Simulation summary

compound  space group  functional  result
MgAg2Ga6  P6/mmm  r²SCAN  mean atoms-in-molecules (AIM) charge on Mg 1.54 e; mean atoms-in-molecules (AIM) charge on Ag -0.06 e; mean atoms-in-molecules (AIM) charge on Ga -0.24 e
ZnRu(NH₃)₄(NO)(OH)Cl₄  Cmc2₁, orthorhombic  r2SCAN+rVV10  mean atoms-in-molecules (AIM) charge on Zn 1.15 e; mean atoms-in-molecules (AIM) charge on Ru 1.60 e; mean atoms-in-molecules (AIM) charge on O -0.77 e; mean atoms-in-molecules (AIM) charge on N -0.88 e; mean atoms-in-molecules (AIM) charge on H 0.46 e; mean atoms-in-molecules (AIM) charge on Cl -0.69 e
Li₂Ti₂NiPdGa₂  P4̄m2, tetragonal  r²SCAN  mean atoms-in-molecules (AIM) charge on Li 0.82 e; mean atoms-in-molecules (AIM) charge on Ti 1.28 e; mean atoms-in-molecules (AIM) charge on Ni -1.37 e; mean atoms-in-molecules (AIM) charge on Pd -1.75 e; mean atoms-in-molecules (AIM) charge on Ga -0.55 e
Ca₂GeP₂  P2₁/c, monoclinic  r²SCAN  mean atoms-in-molecules (AIM) charge on Ca 1.44 e; mean atoms-in-molecules (AIM) charge on Ge 0.04 e; mean atoms-in-molecules (AIM) charge on P -1.46 e
VFe2Rh3  Cmmm  r²SCAN  mean atoms-in-molecules (AIM) charge on V 1.19 e; mean atoms-in-molecules (AIM) charge on Fe 0.58 e; mean atoms-in-molecules (AIM) charge on Rh -0.79 e
Ca₂Cu₃Si₅  Ibam, orthorhombic  r²SCAN  mean atoms-in-molecules (AIM) charge on Ca 1.38 e; mean atoms-in-molecules (AIM) charge on Cu -0.44 e; mean atoms-in-molecules (AIM) charge on Si -0.29 e
CrRuGa  I4mm, tetragonal  r²SCAN  mean atoms-in-molecules (AIM) charge on Cr 0.71 e; mean atoms-in-molecules (AIM) charge on Ru -0.81 e; mean atoms-in-molecules (AIM) charge on Ga 0.09 e
La3Zn4In4  Immm  r²SCAN  mean atoms-in-molecules (AIM) charge on La 1.35 e; mean atoms-in-molecules (AIM) charge on Zn -0.61 e; mean atoms-in-molecules (AIM) charge on In -0.40 e